[r²SCAN] YZrN2 (R-3m): compression modulus = 214 GPa
[r²SCAN] TaMoC (P-3m1): compression modulus = 278 GPa